α-cristobalite SiO2(101) with 4.9 single silanols per nm², band of the bend of OH bonded to Si (mixed with the Si-O stretch of OH bonded to Si; motion of the slab's own bonds; 5 modes per cell) at the reacting site after the step O-SiMe3* + Al2Me6 → O-Al2Me5* + SiMe4 (earlier: SiMe3(NMe2) binds at O-H and loses NMe2 as HNMe2), 1.6 nm² cell
functional: r²SCAN+rVV10
remark: such values missed their lab check in r2SCAN+rVV10; the product may have lower forms
harmonic wavenumber (intensity-weighted mean): 879 cm-1